Computed values

formula, symmetry, theory, onset of direct absorption at 1 per μm [eV], calculated onset above band gap [eV], onset of direct absorption at 10 per μm [eV], direct absorption at 589 nm [per μm], efficiency of an ideal solar cell 0.5 μm thick by direct absorption [%]
monoclinic C14H16CdN2O6S, #15, r²SCAN+rVV10 shifted to the HSE06 gap, 3.59, 0.08, 3.78, 0.00, 0.9
tetragonal Cs3Hg2Cl2F5, #139, r²SCAN+rVV10 shifted to the HSE06 gap, 4.37, 1.34, 4.77, 0.00, 0.0